Calculated properties

crystal & space group & case & method & volume [Å^3/atom] \\
\hline
Sc2InN3 & Immm & +1% uniaxial strain along [100] & r2SCAN & 12.0 \\
PdAuCuSn₂ & P3m1 & - & r²SCAN+SOC & 18.8 \\
HgMgSe2 & P3m1 & - & PET-OMAD-S (machine-learned potential) & 27.5 \\
Cu2In & Cmcm & +1% biaxial strain in the (001) plane & CHGNet 0.3.0 (machine-learned potential) & 15.9 \\